{"formula": "cubic ordered Mg0.75Cd0.25Te", "sg": "P-43m, No. 215", "case": "substitutional P impurity at the Te site (P_{Te}), ordered alloy", "xc": "r²SCAN+rVV10", "Bader charge of the P atom (defect charge +1) [e]": -1.46, "Bader charge of the P atom (defect charge -1) [e]": -1.88}
{"formula": "cubic ordered AlSb0.75As0.25", "sg": "P-43m, No. 215", "case": "substitutional P impurity at the Sb site (P_{Sb}), ordered alloy", "xc": "r²SCAN+rVV10", "Bader charge of the P atom (defect charge 0) [e]": -2.17}
{"formula": "B1 PbSe", "case": "substitutional P impurity at the Se site (P_{Se})", "xc": "r²SCAN+rVV10", "Bader charge of the P atom (defect charge -1) [e]": -1.10}